1. monoclinic AgH4Te in C2/m: r2SCAN+rVV10 formation energy per atom 0.04 eV atom⁻¹
2. orthorhombic Mo2Fe6P3 in Pmmn: r2SCAN meta-GGA formation energy per atom -0.29 eV atom⁻¹
3. hexagonal Ta5Al3C in P6_3/mcm: r2SCAN meta-GGA formation energy per atom -0.41 eV atom⁻¹
4. monoclinic Ag4S2F3 in C2/c: r2SCAN meta-GGA formation energy per atom -0.82 eV atom⁻¹